DFT results

Mo9Ti2Hf in Immm
functional: N12
volume: 16 Å³ per atom

Mo2Cu2O7 in P-1
functional: DFT (PBEsol)
volume: 12 Å³ per atom

SrBa2SeO6 in Fm-3m
functional: DFT (PBEsol)
volume: 14 Å³ per atom

InLa2 in Pnma
functional: DFT (PBEsol)
volume: 31 Å³ per atom